Calculated properties

Task: estimate the PW6B95-D3(BJ)//ωB97X-D3(BJ) result for the association complex formed by CoCl2 and Si2H6 in the gas phase before they exchange ligands to yield CoHCl and SiH3SiH2Cl (quartet state) (remark: not checked against measurements).
Answer: enthalpy relative to the separated reactants at 298 K -44.2 kJ mol⁻¹

Task: estimate the r²SCAN ΔSCF result for a hydroxyl's O at an O vacancy holding two H (charge +2) in amorphous In-Zn oxide (In:Zn = 2:1) (remark: a learned potential made the glass; without the cell's charged background, about 0.2 eV higher per unit of positive charge; some sites include a lasting rearrangement of the glass).
Answer: mean O 1s core-level binding-energy shift over 8 sites (relative to the O mean in the defect-free film) 1.51 eV, O 1s core-level shift (CLS) from the mean O 1s BE of the defect-free film, minimum across 8 sites 1.15 eV and shift in O 1s core-electron binding energy (ΔCEBE) from the O average of the film without defects, maximum of 8 sites 2.05 eV

Task: estimate the BEEF-vdW on rev-vdW-DF2 geometries result for an ordered monolayer of the amine C18H39N (R-NH2 → RNH2*, R = octadecyl) on bare Ru(0001) (remark: this kind of calculation missed its lab check).
Answer: surface coverage that minimizes the energy per molecule (out of 3.97, 4.54 and 5.29) 5.29 molecules/nm²

Q: What does r2SCAN give for BeO (space group #186) (wurtzite, uniaxial tension along [2-1-10], all other stress components relaxed)?
A: The Cauchy stress at 15% tensile strain is 38.7 GPa, the Cauchy stress at 17.5% tensile strain is 41.6 GPa and the Cauchy stress at 20% tensile strain is 43.7 GPa.

Q: What does r²SCAN on HSE06 geometries give for the nickel-tin pair (Ni_i–Sn_Si) in Si (charge +1, spin 1/2, about Cs symmetry, nucleus: Si with 4 Si at 2.34 to 2.47 Å and 1 Ni at 2.37 Å, 2.37 Å from the atom with the most spin, mean of 2 alike) (remark: sensitive to the k-mesh)?
A: The site spin magnetisation (Voronoi-cell integration) is 0.013 electrons.

Q: What does rev-vdW-DF2 on r²SCAN+rVV10 geometries give for the reaction Ge-Se + H2O → Ge-OH + H-Se of one molecule with one Ge-Se bond in GeSe in non-crystalline form (lowest identified by screening such bonds) (remark: the same calculation in r2SCAN+rVV10 missed its lab check on reaction energies; a learned potential made the glass)?
A: The reaction energy ΔE referenced to the isolated molecule and the bare glass, negative if favorable is 0.03 eV.

Task: estimate the HSE06 ΔSCF on r²SCAN+rVV10 geometries result for an N atom (in C8H25HfN4; bonded to 2 C and Hf, and to In of the surface) of reacted Hf(NMe2)4 (turned into C8H25HfN4 (with H from the slab, on In and O)) on surface-hydroxylated bixbyite-structured In2O3(111) bearing 3.4 bridge-bonded OH per nm² (surface coverage 0.56 nm⁻²) (remark: its lab check passed, but had no case like this; other products may be lower).
Answer: E_B(N 1s) (adsorbate-free surface E_vac = 0, calibrated to one experimental line) 402.14 eV

Q: What does BEEF-vdW on rescaled rev-vdW-DF2 geometries give for Mo substituted for one N atom in the top plane of the N-terminated ε-TaN(10-11) surface (Mo shifts off the site during geometry optimization) (remark: the same calculation in rev-vdW-DF2 missed its lab check on pure metals)?
A: The E_subst(Mo_N) relative to Mo(s) and NH3(g) − 3/2 H2 is 3.66 eV.